Computed values

When TiMnSr2O5 [Ima2] is calculated with derived from Berry phases for the Born charges (r2SCAN+U), the largest principal Born effective charge of Ti is 6.61 e.
We ran derived from Berry phases for the Born charges (r2SCAN+U) on Ti4Fe3CaO12 [Im-3] and found that its largest principal Born effective charge of Ti is 6.73 e.